Calculations on ZrTaC2 in R-3m, rhombohedral with DFT-PBEsol yield a volume of 11.8 Å³ per atom.